Calculated properties

When rhombohedral Li<sub>2</sub>PaRuO<sub>6</sub> (#148) is calculated with r2SCAN, the hole effective mass in the ab plane is 2.8 m_0 and the hole effective mass along the c axis is 3.4 m_0. We ran r2SCAN on tetragonal RuPt (#129) and found that its elastic stiffness C11 is 594 GPa, its elastic stiffness C12 is 114 GPa, its elastic stiffness C13 is 203 GPa, its elastic stiffness C33 is 457 GPa, its elastic stiffness C44 is 130 GPa and its elastic stiffness C66 is 119 GPa. When monoclinic C<sub>5</sub>H<sub>8</sub>ClN<sub>3</sub> (#12) is calculated with r2SCAN+rVV10, the ⟨V<sub>Bader</sub>⟩(C) is 9.2 Å³, the ⟨V<sub>Bader</sub>⟩(H) is 4.3 Å³, the ⟨V<sub>Bader</sub>⟩(N) is 14.8 Å³ and the ⟨V<sub>Bader</sub>⟩(Cl) is 33.0 Å³. When rhombohedral C<sub>2</sub>H<sub>3</sub>O<sub>3</sub>PPb (#148) is calculated with r2SCAN+rVV10, the m*<sub>DOS</sub> (electrons) is 7.3 m_0, the effective density of states for electrons at room temperature is 5e+20 cm⁻³, the spacing of the two lowest CBs is 0.18 eV, the effective hole mass is 3.3 m_0, the density of states effective mass of holes is 3.0 m_0 and the effective DOS N<sub>v</sub> (T = 300 K) is 1.3e+20 cm⁻³. We ran r2SCAN on trigonal CsKIrF<sub>6</sub> (#149) and found that its nearest-neighbour bond length d(Ir–F) is 1.95 Å, its nearest-neighbour bond length d(K–F) is 2.62 Å and its nearest-neighbour bond length d(Cs–F) is 3.01 Å. We ran r2SCAN on hexagonal LaPtIn (#189) and found that its ⟨V<sub>Bader</sub>⟩(La) is 21.8 Å³, its ⟨V<sub>Bader</sub>⟩(Pt) is 27.8 Å³ and its ⟨V<sub>Bader</sub>⟩(In) is 22.4 Å³. When Rb2V3F8 (C2/m) is calculated with r2SCAN+U, the electron mass parallel to the b-axis is 0.57 m_0, the electron effective mass at 6° from the c axis is 0.59 m_0 and the conduction-band effective mass 6° off the bc-plane normal is 0.66 m_0. We ran r2SCAN+rVV10 on tetragonal NaPbAcCl<sub>6</sub> (#102) and found that its number of electrons in occupied 6s states per Pb atom is 2.0, its DOS-weighted average of E − E<sub>VBM</sub> over occupied Pb 6s states is -5.51 eV, its number of electrons in occupied 6p states per Pb atom is 1.2, its number of electrons in occupied 6d states per Ac atom is 1.5, its number of electrons in occupied 5f states per Ac atom is 0.4 and its DOS-weighted average of E − E<sub>VBM</sub> over occupied Ac 5f states is -1.34 eV.